Computed values

According to PET-OMat-S (machine-learned potential), YCoSi (P4/nmm) has a volume per atom of 17.4 Å^3/atom.
At the r²SCAN level, Ga4N3As (Pmm2, no. 25) shows a volume per atom of 13.7 Å^3/atom.